DFT results

formula  symmetry  system  theory  result
VPtAl  P63/mmc  spins ferromagnetic  optPBE-vdW  electronic DOS in a window of about ±0.4 eV centered on the Fermi energy 1.121 states/eV per atom; degree of spin polarisation around E$_{F}$ 13.84 %
Cu5Pt7  P3m1  -  DFT-r2SCAN  electronic DOS in a window of about ±0.4 eV centered on the Fermi energy 0.747 states/eV per atom
FePtF$_{6}$  P$\bar{3}$1c  -  DFT-PBEsol  electronic DOS in a window of about ±0.4 eV centered on the Fermi energy 0.409 states/eV per atom; degree of spin polarisation around E$_{F}$ -95.60 %; largest atomic spin magnetic moment 3.693 Bohr magnetons
HfScIr$_{2}$  Fm$\bar{3}$m  -  DFT-PBEsol  electronic DOS in a window of about ±0.4 eV centered on the Fermi energy 0.699 states/eV per atom
Ti$_{3}$Nb$_{4}$N$_{7}$  R$\bar{3}$m  at 6 GPa  DFT-r2SCAN  electronic DOS in a window of about ±0.4 eV centered on the Fermi energy 0.430 states/eV per atom
Ca$_{4}$CoNi$_{3}$Ga$_{8}$  Cm  -  DFT-HSE06  electronic DOS in a window of about ±0.4 eV centered on the Fermi energy 0.391 states/eV per atom
W2Co8NiGa  P3m1  -  DFT-PBEsol  electronic DOS in a window of about ±0.4 eV centered on the Fermi energy 1.365 states/eV per atom; degree of spin polarisation around E$_{F}$ -8.71 %; largest atomic spin magnetic moment 1.282 Bohr magnetons
Hf3Au3Zn3Al2Ga  P-1  -  DFT-r2SCAN  electronic DOS in a window of about ±0.4 eV centered on the Fermi energy 0.418 states/eV per atom